With PBEsol, we obtain for rhombohedral In5N3As2 (11-20) [R-3m, #166] (d_slab = 3.5 Å) a surface energy of 0.42 J/m2.
Calculations on the (001) surface of LiYF4 [I41/a] (5.3 Å film) with vdW-DF-cx (remark: doubtful: it includes the strain energy of another functional's geometry) yield a surface energy of 0.82 J/m2.